Simulation summary

With r²SCAN, we obtain for KBaAlF$_6$ (P6$_3$mc, No. 186) an energy of formation of -3.9 eV per atom.
Calculations on RbH (Cmcm) with r²SCAN yield an energy of formation of -0.2 eV per atom. Experimentally, RbH (rock-salt, Fm-3m) has a formation enthalpy of -0.26 eV/atom (298 K).
With r²SCAN, we obtain for CdAsP (I2$_1$2$_1$2$_1$, No. 24) an energy of formation of -0.1 eV per atom.
Calculations on wurtzite-derived Zn$_2$PN$_3$ with r²SCAN yield an energy of formation of -0.5 eV per atom.
With GGA-PBEsol, we obtain for BaHfAs$_2$O$_6$ (P-3m1, No. 164) an energy of formation of -2.2 eV per atom.
With r2SCAN+rVV10, we obtain for ordered CsBr$_{2.5}$Cl$_{0.5}$ (P2$_1$/m, No. 11) an energy of formation of -1.2 eV per atom.
With r²SCAN, we obtain for Sr(N3)2 (I41/amd) an energy of formation of -0.1 eV per atom. In the lab, Sr(N3)2 (Fddd) shows a formation enthalpy of 7.2 kJ/mol, or 0.0107 eV/atom (298 K).
Calculations on Ag2PdCl4 (Cmce) with r²SCAN yield an energy of formation of -0.7 eV per atom.
Calculations on Zr$_6$ReBi$_2$ (P-62m, No. 189) with r²SCAN yield an energy of formation of -0.4 eV per atom.
With r²SCAN, we obtain for Ti$_5$B$_4$N$_3$ (P-3m1, No. 164) an energy of formation of -1.5 eV per atom.
With HSE06+D3, we obtain for LiTlS (Pnma, No. 62) an energy of formation of -0.9 eV per atom.
Calculations on PbGeS$_3$ (Cc, No. 9) with r²SCAN yield an energy of formation of -0.5 eV per atom.
Calculations on LiMnF$_4$ (P2$_1$/c, No. 14) with r2SCAN+U yield an energy of formation of -2.9 eV per atom.
With r²SCAN, we obtain for NaAlSiO4 (I-4) an energy of formation of -3.0 eV per atom. Experimentally, Na2Al2Si2O8 (phase not stated) has a formation enthalpy of -1006.2 kcal/mol (298 K, crystalline, not glass).
Calculations on SrNb$_2$O$_4$ (Pbcm, No. 57) with r²SCAN yield an energy of formation of -2.9 eV per atom.
Calculations on Sc16O21 (P-1) with r²SCAN yield an energy of formation of -3.6 eV per atom.